Computed values

formula & space group & case & theory & typical Ti–Ti NN distance [Å] & typical distance d(Ti–Si) to the closest Si atom [Å] & typical Si–Si NN distance [Å] \\
\hline
titanium disilicide & Fddd, No. 70 & antisite mixing between the sublattices, long-range order parameter 0.74, where 1 is ordered and 0 random & GGA-PBEsol & 2.90 & 2.53 & 2.49 \\